Calculations on MoCp adsorbed on Mo(110) precovered with 10.7 O per nm² (lateral cell area: 1.12 nm²) with optB88-vdW//rev-vdW-DF2 (remark: the same calculation in rev-vdW-DF2 missed its lab check on clean surfaces; the layer has a lower arrangement that the search missed; it binds differently on the clean surface) yield a change in adsorption energy relative to the clean surface (positive = weaker binding) of 0.02 eV. Calculations on the gas-phase ion-pair dissociation e⁻ + Zr(SiCl3)Cl3 → Zr(SiCl3)Cl2⁺ (rearranged) + Cl⁻ + e⁻ with r2SCAN-D4//ωB97X-D3(BJ) (remark: not checked against measurements) yield an Eth (thermochemical, 0 K) of 7.92 eV. With ωB97M-V//ωB97X-D3(BJ), we obtain for gaseous NiO2⁻ (quartet, anion of: nickel dioxide) (remark: the doublet is spin-contaminated, so the true gap may differ much; a ground state's spin is unsure) a ΔE_elec (doublet − quartet) of -0.01 eV. With LAK on r2SCAN geometries, we obtain for a Zn atom (bonded to 5 O at 1.98 to 2.22 Å) in low-density amorphous InGaZnO4 (4.75 g/cm³) (defect-free quenched configuration #6) (remark: such values missed their lab check; a learned potential made the glass) a C_Q(⁶⁷Zn) of 17.7 MHz.